DFT-PBEsol gives Zn4Te3Se (space group P-43m) a K_0 of 53 GPa.
DFT-PBE predicts that a two-dimensional (2D) nanosheet of Mo2SeS3 (+1.2% uniaxial strain along the shortest lattice vector) (remark: doubtful) has an IP of 5.5 eV.
DFT-PBE gives rhombohedral MgZn5O6 (space group #146) (-1% biaxial strain parallel to (0001)) a hole eff. mass (directional harmonic avg.) of 0.636 mₑ.
DFT-PBE predicts that monoclinic Cd2SSe (space group #8) (Cm ordered phase, 50% dissimilar pairs) has a mean atomic volume of 28 Å^3/atom.
DFT-HSE06 gives rhombohedral SnSc2Te4 (space group #166) a calculated band gap of 0.8 eV.
PBE+U gives GdFe10Si2 (space group Immm) a cell length a of 4.733 Å, a unit-cell edge length b of 8.332 Å and a c lattice constant of 8.386 Å.
PET-OMAD-S+D3(BJ) (machine-learned potential) gives trigonal Al4TeSeS2 (space group #156) an elastic constant C44 of 11.46 GPa.
DFT (LDA) predicts that orthorhombic Ti2Pt2GeSi (space group #31) (remark: doubtful: it includes the strain energy of another functional's geometry) has a ΔE_f of -1.0 eV per atom.